DFT results

formula; symmetry; system; theory; remark; result
Bi₂Pd₅Hf; I4/mmm, no. 139; -; r²SCAN; -; calculated E_gap 0.0 eV
Be₂MnP₂; Pnnm, no. 58; -; r²SCAN; -; "elastic shear modulus 66 GPa; Young's modulus of elasticity 156 GPa"
Sn₂HoLiTe₄; Cmmm, no. 65; -; r²SCAN; -; bulk elastic modulus 39 GPa
KBTeO5; Pna21; (110) surface; r²SCAN; -; ionisation energy 5.2 eV
OsTeS; Pbca; -; HSE06; -; "calculated lowest direct bandgap 0.87 eV; calculated band gap with SOC 0.81 eV"
ZrCr₄N₅; I4/m, no. 87; anion: N; r²SCAN; -; energy change on hydrolysis to give NH₃ -1.50 eV per H₂O
Fr6AlSb3; P21/m; -; G0W0 from r2SCAN (with r2SCAN's spin-orbit coupling added); -; "calculated direct QP gap (G₀W₀+SOC) 1.15 eV; calculated minimum direct gap minus fundamental gap from G0W0 with spin-orbit coupling 0.12 eV"
Lu3Pd5; Cmcm; (110) surface; r2SCAN+rVV10; -; workfunction 3.8 eV
Zr3SiO8; I-42m; -; HSE06; -; "calculated lowest direct bandgap 5.86 eV; calculated band gap with SOC 5.65 eV"
Ac₂YCsSb₂Te₂; R3̄m, no. 166; -; r2SCAN+rVV10; -; bulk elastic modulus 39 GPa
Bi₂Ti₂N; R3̄m, no. 166; -; vdW-DF-cx; -; net magnetization 0.0 μB per atom
Mg23SnN16; P1; (101) surface; r²SCAN; -; surface energy σ 1.3 J/m²
AlBeCdAgS₄; I4̄, no. 82; -; r2SCAN+rVV10; -; "elastic shear modulus 27 GPa; Young's modulus of elasticity 72 GPa"
CaB₂C₂; P4/mbm, no. 127; -; PBEsol; -; formation enthalpy -0.3 eV/atom
GaInCaO₄; Pnma, no. 62; -; r²SCAN; -; formation enthalpy -2.4 eV/atom
Ta₂Pb₂Sr₇N₆; C2/c, no. 15; -; HSE06; -; calculated E_gap 0.0 eV
RbHfAsS; P4/nmm; -; HSE06; -; calculated E_gap 0.3 eV
TiMg₆O₈; C2/m, no. 12; (001) facet; r²SCAN; -; surface energy σ 1.8 J/m²
Tl₂Si₂O₇; C2/m, no. 12; -; HSE06; -; calculated lowest direct bandgap 3.18 eV
Ni₁₅Y₁₅PbTlO₅₆; C2/m, no. 12; -; r2SCAN+U; -; energy relative to the most stable decomposition products 69 meV/atom
Ba₃Tl₂O₆; I4/mmm, no. 139; -; r²SCAN; -; formation enthalpy -1.9 eV/atom
Mg₂₂Tb₆Li; R3m, no. 160; -; r²SCAN; -; V/N 25 Å³/atom
Mn₂MgO₄; I4₁/amd, no. 141; (001) facet, same facet, different termination; r²SCAN; -; surface energy σ 0.9 J/m²
AuCa₂As₂; P6̄m2, no. 187; neutral point defect V_Ca; r²SCAN; -; M_tot(with vacancy) − M_tot(pristine) -4.67 μ_B
Zn₃Ni₂U; Imm2, no. 44; (101) facet; RPBE; on the Zn side of (101), next to U and Zn; RPBE energy of N₂ fragments coadsorbed on neighboring sites -1.08 eV
SnLa₂CaO₆; P2₁/c, no. 14; -; r2SCAN+rVV10; -; "ρ 6.23 g cm⁻³; energy relative to the most stable decomposition products -12 meV/atom; energy of cohesion 6.31 eV/atom"
Na2AgAl13Te20; P1; neutral Al vacancy, Al-rich; r²SCAN; -; defect formation enthalpy ΔHf 0.3 eV
LaNi2Zn3; Amm2; (011) surface; RPBE; -; ΔE_N (RPBE) -1.14 eV
ScAlO3; R-3; -; DD-RSH-CAM; -; calculated E_gap 8.1 eV
ZnCo₂W; Fm3̄m, no. 225; -; r²SCAN; -; bulk elastic modulus 238 GPa
Al₁₂Ba₇NaKO₂₄Te; R3m, no. 160; -; r²SCAN; -; V/N 20 Å³/atom
MgTaF7; Imma; (101) surface; r2SCAN+rVV10; -; surface energy σ 0.4 J/m²